Simulation summary

| Formula | Space group | Theory | Reflectance at 450 nm [%] | Reflectance at 550 nm [%] | Reflectance at 633 nm [%] | Reflectance at 650 nm [%] |
|---|---|---|---|---|---|---|
| SrCuIn | C2/m | r2SCAN meta-GGA | 45 | 60 | 60 | 61 |
| Ru3Ir5 | Cmmm | r2SCAN meta-GGA | 75 | 74 | 75 | 75 |
| SrRh3Ge2 | P6/mmm | r2SCAN meta-GGA | 48 | 63 | 63 | 62 |
| Cu3Ga | P63/mmc | r2SCAN meta-GGA | 47 | 58 | 82 | 84 |
| BaNi3Si2 | P63/mmc | r2SCAN meta-GGA | 39 | 47 | 53 | 54 |
| LaGeSi | Imma | r2SCAN meta-GGA | 46 | 53 | 58 | 59 |
| Y5Rh2Sn | I4/mcm | r2SCAN meta-GGA | 49 | 49 | 53 | 54 |
| Y3Ag4Si4 | Immm | r2SCAN meta-GGA | 39 | 41 | 46 | 47 |
| Nb2Ru2In | Cmcm | r2SCAN meta-GGA | 59 | 59 | 58 | 57 |
| LaIr2Ga3 | Cmcm | r2SCAN meta-GGA | 41 | 51 | 56 | 57 |
| Sc5Zn24 | I-43m | r2SCAN meta-GGA | 62 | 58 | 60 | 60 |
| Ba2NiRhBi4 | Amm2 | r²SCAN+rVV10 | 41 | 47 | 49 | 49 |
| Mg8NiPt2 | Immm | r2SCAN meta-GGA | 63 | 57 | 65 | 66 |
| Pt9In2Sn | P4/mmm | r2SCAN meta-GGA | 60 | 68 | 64 | 64 |
| SrPd2Sb | Pnma | r2SCAN meta-GGA | 47 | 49 | 47 | 47 |
| Heusler Co2HfSn | - | r2SCAN meta-GGA | 47 | 51 | 49 | 48 |